DFT results

Formula	Space group	Case	Theory	Result
TiNbN₂	Imma, orthorhombic	lattice fixed to that of ZrNbN₂	WC	theoretical Eg 0.00 eV
CuAlCl₂Br₂	Cm, monoclinic	-1% uniaxial deformation along [010]	PBE+D3(BJ)	longest Cl–neighbour distance in the first coordination sphere 2.365 Å; average lateral strain 0.231 %